Calculated properties

With DFT (PBE), we obtain for half-Heusler ScAuSn (remark: doubtful: the gap is so narrow that the bands may be crossed or inverted) a theoretical direct gap E_g,dir of 1.280 eV.
With HSE06@PBE, we obtain for tetragonal ordered Ge0.5Si0.5O2 (#109) a theoretical direct gap E_g,dir of 4.590 eV.